Formula & System & Functional & Remark & Result \\
\hline
polar orthorhombic HfO$_{2}$ (space group Pca2_1) with 6.25% of the cations replaced by La and 6.25% by Ta & stress-free, one quasi-random Hf28La2Ta2O64 cell, uniform polarization reversal through the tetragonal structure & r2SCAN & not checked against measurements & polarisation switching barrier 56.7 meV per formula unit; reaction energy of polarization switching, E$_{final}$ − E$_{initial}$, without dopant rearrangement -6.0 meV per formula unit; P$_{s}$ = ΔP/2 along the c axis 49.8 μC/cm² \\
4H-SiC & $\mathrm{Y_{C}}$, on the 2a site with 4 Si neighbours at a mean 1.89 Å & HSE06 & - & distance between Y and its nearest neighbor C in the +5 charge state 2.48 Å; magnitude of the Y displacement from its lattice site for defect charge +5 1.03 Å; distance between Y and its nearest neighbor C in the +4 charge state 2.46 Å; magnitude of the Y displacement from its lattice site for defect charge +4 1.02 Å; distance between Y and its nearest neighbor Si in the +3 charge state 2.36 Å; magnitude of the Y displacement from its lattice site for defect charge +3 1.01 Å \\